Simulation summary

gaseous Ru(CO)2(NH3)⁻ (doublet, anion of: amminedicarbonylruthenium) was studied in ωB97X-D3(BJ), where its Hirshfeld spin population of the ammine ligand equals 0.08.
Within ωB97X-D3(BJ), gaseous HfCl2(NH3)⁻ (doublet, anion of: amminedichlorohafnium) is found to have a Hirshfeld spin population of the ammine ligand of 0.01.